An O atom (bonded to 1 In and 2 Zn; 3.13 Å from the defect) at an O vacancy (charge +2; the missing O was bonded to 3 In and 1 Ga; nearest metals In at 2.2 Å, Ga at 2.2 Å, In at 2.4 Å, In at 2.9 Å and Zn at 3.5 Å) in amorphous InGaZnO4 (a-InGaZnO4) was studied in r2SCAN (remark: not checked against measurements; a learned potential made the glass; without the cell's charged background, about 0.2 eV higher per unit of positive charge; with the core hole its sign may differ), where its initial-state ΔBE(O 1s) vs. the O mean in the defect-free film equals -0.42 eV and its O 1s BE shift (initial state only, same atom, defective minus pristine) equals 0.30 eV.